| compound | symmetry | theory | remark | result |
|---|---|---|---|---|
| Ge1 La1 Pd1 | No. 187 | DFT-r2SCAN | - | real part ε_1 of the complex permittivity for 633 nm light -0.56; imaginary relative permittivity (2nk) at 633 nm 11 |
| Ca1 Ge2 Ir1 | No. 71 | DFT-r2SCAN | - | energy width ΔE of the hyperbolic window 0.00 eV; average imaginary part of the interband relative permittivity (800–2500 nm) 28 |
| LiAmSiO4 | P21/c | DFT-r2SCAN | - | O 2p PDOS per atom integrated over occupied states 5.0; centre of gravity of the occupied O 2p states with respect to the top of the valence band -4.18 eV |
| C10H8Cl2HgN2S2 | No. 15 | r²SCAN + SOC | - | r2SCAN+SOC band gap 3.59 eV |
| Fe1 Ni2 | No. 71 | DFT-r2SCAN | - | lightness (L*) 85; a* 0.00; b* 2; CIELAB chroma C* 2 |
| F4 H2 Mn1 | No. 70 | DFT-HSE06 | - | calculated bandgap energy 6.54 eV |
| Mn1 O6 Sr2 Te1 | No. 14 | r²SCAN+U | - | elastic constant C46 0.2 GPa |
| Hf1 Pb1 S3 | No. 62 | DFT-r2SCAN | - | band gap E_g neglecting spin-orbit coupling (r2SCAN) 1.73 eV |
| Co2HfGa | P4/mmm | DFT-r2SCAN | - | Co 3d PDOS per atom integrated over occupied states 7.9; Co 3d-band center vs. E_F (occupied states) -2.05 eV; Hf 5d PDOS per atom integrated over occupied states 3.2; Hf 5d-band center vs. E_F (occupied states) -3.00 eV; Ga 4s PDOS per atom integrated over occupied states 1.1; Ga 4s-band center vs. E_F (occupied states) -7.40 eV |
| As4 Pt3 Zr3 | No. 220 | DFT-r2SCAN | - | formation energy -1.00 eV atom⁻¹ |
| Cl4 S1 W1 | No. 2 | r²SCAN + SOC | - | valence-band spin splitting 0.00 meV; valence-band spin-splitting coefficient α 0.00 eV Å; conduction-electron spin splitting 0.00 meV; k-linear conduction-band spin-splitting coefficient 0.00 eV Å |
| As1 Cr1 O4 | No. 109 | r²SCAN+U | - | mean Cr spin magnetic moment including the spin polarization it induces 3 μ_B |
| Ni3 P3 Sr2 | No. 71 | DFT-r2SCAN | - | Bader volume averaged over Sr sites 16.6 Å3; Bader volume averaged over Ni sites 14.1 Å3; Bader volume averaged over P sites 20.0 Å3 |
| C28H24N4O14S6 | No. 2 | r²SCAN+rVV10 | - | minimum hydrogen–oxygen bond distance d_min 0.99 angstrom; minimum carbon–hydrogen bond distance d_min 1.08 angstrom; minimum oxygen–nitrogen bond distance d_min 1.23 angstrom; minimum carbon–oxygen bond distance d_min 1.32 angstrom; shortest C–C distance 1.38 angstrom; minimum oxygen–sulfur bond distance d_min 1.54 angstrom |
| Al6 Au3 Y2 | No. 189 | DFT-r2SCAN | - | calculated bandgap energy 0.00 eV |
| Cu1 Y2 Zn16 | No. 160 | DFT-r2SCAN | - | reflection dip wavelength λ_dip 560 nm; R at the reflectance dip 55 % |
| Sr2ZnGa4Al3 | P-4m2 | DFT-r2SCAN | - | ε″ (interband, 3 eV) 22; ε″ (interband, 5 eV) 4.7 |
| La5Os2O12 | C2/m | DFT-r2SCAN | - | O 2p PDOS per atom integrated over occupied states 4.8; centre of gravity of the occupied O 2p states with respect to the top of the valence band -3.78 eV |
| Sc3Hf3FeTe2 | Amm2 | DFT-r2SCAN | - | volume dependence of the magnetic moment, ∂ln m/∂ln V 2.64; modulus of hydrostatic compression 88.9 GPa |
| Al12 Rh1 Y4 | No. 229 | DFT-r2SCAN | - | minimum rhodium–aluminum bond distance d_min 2.46 angstrom; shortest Al–Al distance 2.83 angstrom; minimum yttrium–aluminum bond distance d_min 3.04 angstrom |
| CsMnH3 | P63/mmc | DFT-r2SCAN | With all its spins parallel, the crystal lies 64 meV per spin above this order in r2SCAN, which is far less than in the model. So its spins don't follow the model, and none of these values can be relied on | mean Mn spin magnetic moment including the spin polarization it induces 4.73 μ_B |
| Ge2 K2 O6 Zn1 | No. 20 | r²SCAN shifted to the HSE06 gap | - | threshold energy for direct absorption of 1 per micrometer 4.90 eV; calculated optical absorption onset relative to E_g 0.09 eV; threshold energy for direct absorption of 10 per micrometer 5.87 eV; α_dir(589 nm) 0.00 per μm; ideal solar conversion efficiency of a 0.5 micron thick PV cell without phonon-assisted absorption 0.0 % |
| Al1 Hf6 Sn2 | No. 189 | DFT-r2SCAN | - | unscreened intraband plasma energy 2.87 eV; lowest bare plasma energy over all polarisations 1.96 eV; energy of the lowest-lying plasmon 16.17 eV; −ε′/ε″ (633 nm) 0.04; solar absorptance at zero transmittance 47 %; T_lum (film thickness 10 nm) 24 % |
| Cl8 In2 Sr1 U1 | No. 47 | r²SCAN+rVV10 | - | net spin moment 0.17 μB per atom |
| Bi5 Sn1 Sr8 | No. 82 | r²SCAN+rVV10 | - | tin electric field gradient (V_zz) 0.65 ×10²¹ V/m²; quadrupole asymmetry parameter for tin 0.00 |
| Br6 Pb1 Zr1 | No. 12 | r²SCAN+rVV10 | - | in-plane electron effective mass 1.5 m0; density-of-states mass of conduction electrons 3.4 m0; effective density of states at the conduction band edge at room temperature 1.6e+20 cm⁻³; energy separation to the next conduction band 0.10 eV; hole effective mass m_h* 0.69 m0; effective hole mass in the layer plane 0.48 m0 |
| Ca5 N5 Ta1 | No. 57 | DFT-r2SCAN | - | Bader volume averaged over Ca sites 13.4 Å3; Bader volume averaged over Ta sites 12.8 Å3; Bader volume averaged over N sites 19.8 Å3 |
| Mg2 Rh2 Ti1 | No. 65 | DFT-r2SCAN | - | magnitude of the Ti quadrupole coupling constant 7.00 MHz; frequency of the uppermost Ti NQR line 1.49 MHz; rhodium electric field gradient (V_zz) -2.89 ×10²¹ V/m²; quadrupole asymmetry parameter for rhodium 0.29 |
| C5H8NO4Tl | No. 4 | r²SCAN+rVV10 shifted to the HSE06 gap | - | index of refraction at 589 nm for light polarized 32° from the c-axis 1.72; n(589 nm) at 47° from the a axis 1.76; refractive index for 589 nm light polarised parallel to the b-axis 1.78 |
| Dy2Co7B3 | P6/mmm | DFT-r2SCAN | - | theoretical density 9.31 g/cm³ |
| C19H13ClO2 | No. 4 | r²SCAN+rVV10 | - | C 2p PDOS per atom integrated over occupied states 2.8; centre of gravity of the occupied C 2p states with respect to the top of the valence band -4.74 eV; H 1s PDOS per atom integrated over occupied states 0.7; centre of gravity of the occupied H 1s states with respect to the top of the valence band -5.74 eV; O 2p PDOS per atom integrated over occupied states 4.5; centre of gravity of the occupied O 2p states with respect to the top of the valence band -3.38 eV |
| Li1 Na2 Pa1 S4 | No. 10 | r²SCAN + SOC | - | valence-band spin splitting 0.00 meV; valence-band spin-splitting coefficient α 0.00 eV Å; conduction-electron spin splitting 0.00 meV; k-linear conduction-band spin-splitting coefficient 0.00 eV Å |